Calculated properties

Compound, Case, Functional, Remark, Bader charge of the reacting Si atom at the transition state [e], Bader charge of the reacting F atom at the transition state [e]
β-Si3N4(0001) surface with 6.0 OH and 6.0 NH groups per nm², "etch step (*N)2(*NH)SiF + HF(g) + NH3(g) → (*N)2SiF2···*NH2 + NH3(g) (HF adding across the Si-N back bond (to *NH), with NH3 as the proton's relay), 1.50 nm² cell", r2SCAN+rVV10, "the surface is metastable, as it has a lower form", 3.28, -0.87